DFT results

DFT-r2SCAN predicts that a rhombohedral Au4 In2 Sb1(10-11) slab (space group R-3m) (9.4 Å slab) has a surface formation energy of 0.47 J/m².
PET-OMAD-S (machine-learned potential) gives an orthorhombic ordered In0.2Al0.8As0.6Sb0.4(010) slab (space group Imm2) (4.2 Å slab) a surface formation energy of 0.56 J/m².
DFT-HSE06 predicts that an orthorhombic S1 Se1 Te1 Zn3(100) slab (space group Imm2) (8.1 Å slab) has a surface formation energy of 0.30 J/m².
DFT-HSE06 gives the (100) surface of Pd5Sn (space group Cmmm) (8.0 Å film) (remark: doubtful: it includes the strain energy of another functional's geometry) a surface formation energy of 1.35 J/m².
PBEsol+SOC predicts that the (10-10) surface of TaCo (space group P63/mmc) (4.3 Å film) (remark: doubtful: it includes the strain energy of another functional's geometry) has a surface formation energy of 3.19 J/m².
DFT-PBEsol gives a monoclinic Co2 Fe8 Si1(100) slab (space group C2/m) (6.9 Å slab) a surface formation energy of 3.15 J/m².
DFT (LDA) gives a hexagonal Mg1 Ti5(11-20) slab (space group P-6m2) (4.4 Å slab) (remark: doubtful: it includes the strain energy of another functional's geometry) a surface formation energy of 1.87 J/m².
DFT-r2SCAN gives the (10-10) surface of Pd6InBi2 (space group P-62m) (13.0 Å film) a surface formation energy of 0.95 J/m².
PET-OMat-S (machine-learned potential) gives the (010) surface of Mg2Si (space group Pnma) (8.3 Å film) a surface formation energy of 0.81 J/m².
PET-OMAD-S (machine-learned potential) predicts that a tetragonal Ba4 Ca5 Sr4(100) slab (space group I4/m) (22.2 Å slab) has a surface formation energy of 0.31 J/m².
AM05 gives a monoclinic Ag2 Ba3 Sn2(010) slab (space group C2/m) (7.4 Å slab) (remark: doubtful: it includes the strain energy of another functional's geometry) a surface formation energy of 0.73 J/m².
MACE-MPA-0 (machine-learned potential) predicts that a tetragonal Ga3 Ir2 Pd1(101) slab (space group P4/mmm) (14.0 Å slab) has a surface formation energy of 1.50 J/m².